compound & symmetry & theory & result & measured \\
\hline
cesium beryllium arsenide CsBeAs & C2/m, #12 & r2SCAN+rVV10 shifted to the HSE06 gap & refractive index at 589 nm (at 30° from c) 2.30; refractive index at 589 nm (at 46° from a) 2.79; refractive index at 589 nm (along b) 2.98 & - \\
C$_{12}$H$_{14}$N$_{2}$O$_{3}$S$_{3}$ & P$\bar{1}$, #2 & r2SCAN+rVV10 shifted to the HSE06 gap & refractive index at 589 nm (nearly perpendicular to the bc plane) 1.63; refractive index at 589 nm (at 34° from b) 1.92; refractive index at 589 nm (at 51° from c) 2.12 & - \\
NaClO4 & Pnma & r2SCAN shifted to the HSE06 gap & refractive index at 589 nm (along a) 1.58; refractive index at 589 nm (along b) 1.58; refractive index at 589 nm (along c) 1.57 & NaClO4 (Cmcm): refractive index 1.46 (at 589 nm, single value); NaClO4 (orthorhombic, Cmcm): refractive index 1.4617 (at 589 nm) \\
Na5SbS4Br2 & Amm2 & r2SCAN+rVV10 shifted to the HSE06 gap & refractive index at 589 nm (along a) 1.91; refractive index at 589 nm (along b) 1.95; refractive index at 589 nm (along c) 1.97 & - \\
CaAl2TiO6 & C2/c & r2SCAN shifted to the HSE06 gap & refractive index at 589 nm (nearly perpendicular to the bc plane) 1.75; refractive index at 589 nm (along b) 1.78; refractive index at 589 nm (at 4° from c) 1.84 & - \\
cesium indium selenide CsInSe$_{2}$ & C2/c, #15 & r2SCAN+rVV10 shifted to the HSE06 gap & refractive index at 589 nm (perpendicular to the ab plane) 2.32; refractive index at 589 nm (along b) 2.35; refractive index at 589 nm (along a) 2.35 & - \\
Ba$_{2}$As$_{2}$Te$_{5}$ & P2$_{1}$, #4 & r2SCAN+rVV10 shifted to the HSE06 gap & refractive index at 589 nm (at 40° from a) 3.34; refractive index at 589 nm (at 13° from c) 3.56; refractive index at 589 nm (along b) 3.53 & - \\
C18H4CuF10N2O4 & P-1 & r2SCAN+rVV10 shifted to the HSE06 gap & refractive index at 589 nm (at 43° from a) 1.54; refractive index at 589 nm (at 41° from b) 1.81; refractive index at 589 nm (at 33° from c) 1.83 & - \\